Computed values

Task: estimate the HSE result for a gallium-on-nitrogen antisite defect in wurtzite gallium nitride (charge +2, spin 1, about C3v symmetry, nucleus: Ga with 4 Ga at 2.37 to 2.59 Å, part of the defect and with the most spin) (remark: the isotropic part lacks core polarization).
Answer: isotropic hf interaction constant a of ⁶⁹Ga -205 MHz and b(⁶⁹Ga) (axial hf term, A∥ = a + 2b) -77.2 MHz